bare Al(111), ordered monolayer of the carboxylic acid C13H26O2 (R-COOH → RCOO* + ½ H2, R = dodecyl), 4.84 molecules per nm², 1 per cell; rev-vdW-DF2 (remark: this kind of calculation missed its lab check; such tilts were far too large); polar angle of the tail axis measured from the substrate normal 35 degrees
(10-10) surface of AlN with one NH2 group bonded to each outermost aluminum and one hydrogen atom to each outermost nitrogen, band of the Al-N stretch of NH2 bonded to Al and Hf (2 modes per cell) at the reacting site after the step N-H* + N-Hf(NH2)3* → (N)2Hf(NH2)2* + NH3 (earlier: HfCl4 binds at N-H and loses Cl as HCl, then NH3 replaces the grafted group's Cl with NH2, releasing HCl (three times)), 0.9 nm² per periodic cell; r²SCAN+rVV10 (remark: the product may have lower forms); average bond length for the stretching mode 1.884 Å; longitudinal interatomic force constant (Cartesian IFC) of the bond 10.8 eV/Å²; participation of the named motion in the band 38 %
zinc-blende GaSb, V(Sb)-Si(Sb), charge +2, Cs symmetry, local vibrational mode: the 2nd highest of 3; PBEsol at r²SCAN's lattice; harmonic vibrational frequency (64-site supercell, single k-point) 350 1/cm
4H-SiC in P63mc, Re on Si's site, 4H polytype, charge +2, spin 1/2, on the quasi-cubic site of Si, about C1 symmetry, nucleus: C with 3 Si at 1.92 to 1.96 Å and 1 Re at 1.95 Å, 1.95 Å from the atom with the most spin; DFT-HSE06; isotropic ¹³C hyperfine coupling constant -15.6 MHz; dipolar ¹³C hyperfine coupling constant T (A∥ = a_iso + 2T) 3.60 MHz; spin density integrated over the atom's Voronoi cell 0.025 electrons; site-projected net spin of s character (PAW sphere) -0.002 electrons; atomic p spin population ρp (PAW sphere) -0.002 electrons